crystal	symmetry	functional	result
ZrCoAs	P4/nmm	r²SCAN	D_calc 7.041 g cm⁻³; mean nearest-neighbour (NN) spacing 2.571 angstrom; length of lattice vector a 4.370 angstrom; cell length c 5.559 angstrom; mean Co-site bond distance (CN = 8) 2.591 angstrom
cubic PbCuDy	F-43m, #216	GGA-PBEsol	D_calc 10.49 g cm⁻³; mean nearest-neighbour (NN) spacing 2.813 angstrom; length of lattice vector a 6.497 angstrom; mean Cu-site bond distance (CN = 8) 2.813 angstrom